With optB88-vdW//r²SCAN+rVV10, we obtain for MoO2Cl2 adsorbed on a full inhibitor layer of diethyl sulfide (bound by Et2S → C2H5S* + C2H5*; 2.2 per nm²), less one molecule per cell, on TiN (100), bare (1.78 nm² cell) (remark: not checked against measurements) a ΔE_ads for the molecularly adsorbed state (negative = stable) of -4.03 eV.
Calculations on bis(2,4-dimethylpentadienyl)ruthenium adsorbed on a full inhibitor layer of (dimethylamino)trimethylsilane (bound by SiMe3(NMe2) + H* → SiC3H9* + C2H7N; 2.8 per nm²) on a-SiO2 with a surface OH coverage of 4.1 per nm² (1.45 nm² cell) with optB88-vdW//r²SCAN+rVV10 (remark: not checked against measurements; one patch of a glass that a learned potential made; the slab has a lower form) yield a ΔE_ads for the molecularly adsorbed state (negative = stable) of -0.85 eV.
Calculations on bis(ethylcyclopentadienyl)ruthenium adsorbed on amorphous WO3 with an OH density of 4.1 nm⁻², as a model of native W oxide (1.46 nm² cell) with HSE06-D3(BJ)//r²SCAN+rVV10 (remark: not checked against measurements; one patch of a glass that a learned potential made) yield a ΔE_ads for the molecularly adsorbed state (negative = stable) of -1.25 eV.
Calculations on HfI4 adsorbed on a full inhibitor layer of (dimethylamino)trimethylsilane (bound by SiMe3(NMe2) → SiC5H14N* + ½ H2; 2.0 per nm²), less one molecule per cell, on clean tungsten (110) surface (1.48 nm² cell) with rev-vdW-DF2//r²SCAN+rVV10 (remark: not checked against measurements) yield a ΔE_ads for the molecularly adsorbed state (negative = stable) of -4.31 eV.
With optB88-vdW//r²SCAN+rVV10, we obtain for tetrakis(dimethylamido)hafnium adsorbed on a full inhibitor layer of bis(dimethylamino)dimethylsilane (bound by SiMe2(NMe2)2 → SiC4H12N* + C2H6N*; 1.3 per nm²), less one molecule per cell, on bare (001) face of TiSi2 in the C54 structure (Strukturbericht notation) (1.57 nm² cell) (remark: not checked against measurements; includes a rearrangement of the surface; the slab has a lower form) a ΔE_ads for the molecularly adsorbed state (negative = stable) of -3.16 eV.
With r²SCAN+rVV10, we obtain for MoCl5 adsorbed on a full inhibitor layer of acetylacetone (enol) (bound by Hacac + OH* → C5H7O2* + H2O; 3.0 per nm²) on hydroxylated ZrO2(-111) in the monoclinic phase, with 4.5 bridging OH/nm² (1.33 nm² cell) (remark: not checked against measurements; includes a rearrangement of the surface; the adsorbed precursor is ionized, so this holds only at about one per cell) a ΔE_ads for the molecularly adsorbed state (negative = stable) of -0.71 eV.
With rev-vdW-DF2//r²SCAN+rVV10, we obtain for (2,4-dimethylpentadienyl)(ethylcyclopentadienyl)ruthenium adsorbed on a full inhibitor layer of acetic acid (bound by AcOH → C2H3O2* + ½ H2; 7.6 per nm²) on clean ruthenium (0001) surface (1.57 nm² cell) (remark: not checked against measurements) a ΔE_ads for the molecularly adsorbed state (negative = stable) of -0.41 eV.
With r²SCAN+rVV10, we obtain for tricarbonyl(trimethylenemethane)ruthenium adsorbed on a full inhibitor layer of acetylacetone (enol) (bound by Hacac + OH* → C5H7O2* + H2O; 3.3 per nm²), less one molecule per cell, on a-HfO2 with a surface OH coverage of 6.7 per nm² (1.19 nm² cell) (remark: not checked against measurements; one patch of a glass that a learned potential made) a ΔE_ads for the molecularly adsorbed state (negative = stable) of -0.52 eV.
With HSE06-D3(BJ)//r²SCAN+rVV10, we obtain for H2 adsorbed on amorphous TiO2 with 4.1 OH per nm², carrying the product of O-H* + MoCl5 → O-MoCl4* + HCl (1.46 nm² cell) (remark: not checked against measurements; one patch of a glass that a learned potential made) a ΔE_ads for the molecularly adsorbed state (negative = stable) of -0.12 eV.
With rev-vdW-DF2//r²SCAN+rVV10, we obtain for tetrakis(dimethylamido)hafnium adsorbed on Si0.5Ge0.5(100)-(2×1) slab with one H adsorbed on each atom of the surface dimers (1.22 nm² cell) (remark: not checked against measurements; one random arrangement of the alloy) a ΔE_ads for the molecularly adsorbed state (negative = stable) of -0.63 eV.
Calculations on butanal adsorbed on a-Si3N4 with an areal density of 4.3 per nm² for NH2 and 4.3 per nm² for NH (1.16 nm² cell) with HSE06-D3(BJ)//r²SCAN+rVV10 (remark: not checked against measurements; one patch of a glass that a learned potential made; the slab has a lower form) yield a ΔE_ads for the molecularly adsorbed state (negative = stable) of -0.74 eV.
Calculations on bis(ethylcyclopentadienyl)ruthenium adsorbed on a full inhibitor layer of butylamine (bound by BuNH2 → C4H10N* + ½ H2; 6.1 per nm²), less one molecule per cell, on clean copper (111) surface (1.48 nm² cell) with rev-vdW-DF2//r²SCAN+rVV10 (remark: not checked against measurements) yield a ΔE_ads for the molecularly adsorbed state (negative = stable) of -0.67 eV.
With ωB97M-V//r²SCAN+rVV10, we obtain for (dimethylamino)trimethylsilane adsorbed on amorphous Ta2O5 with 4.7 OH per nm² (1.27 nm² cell) (remark: not checked against measurements; one patch of a glass that a learned potential made; the slab has a lower form) a ΔE_ads for the molecularly adsorbed state (negative = stable) of -1.49 eV.
With r²SCAN+rVV10, we obtain for H2O adsorbed on a full inhibitor layer of butylphosphonic acid (bound by BuPO3H2 + OH* → PC4H10O3* + H2O; 5.6 per nm²) on model native oxide of Cu: Cu2O(100), bridging OH coverage 5.6 per nm² (1.43 nm² cell) (remark: this method missed its lab check on layers' densities and losses) a ΔE_ads for the molecularly adsorbed state (negative = stable) of -0.16 eV.
With r²SCAN+rVV10, we obtain for bis(ethylbenzene)molybdenum adsorbed on a full inhibitor layer of acetic acid (bound by AcOH + OH* → C2H3O2* + H2O; 5.4 per nm²) on a-Al2O3 with a surface OH coverage of 7.2 per nm² (1.11 nm² cell) (remark: not checked against measurements; one patch of a glass that a learned potential made; the reference layer relaxed to a lower form; the slab has a lower form) a ΔE_ads for the molecularly adsorbed state (negative = stable) of -0.80 eV.
With rev-vdW-DF2//r²SCAN+rVV10, we obtain for MoO2Cl2 adsorbed on a full inhibitor layer of butanal (bound by butanal → C4H7O* + ½ H2; 5.9 per nm²) on bare Mo(110) (1.54 nm² cell) (remark: not checked against measurements; it binds more strongly between the inhibitors; the adsorbed precursor is ionized, so this holds only at about one per cell) a ΔE_ads for the molecularly adsorbed state (negative = stable) of -0.62 eV.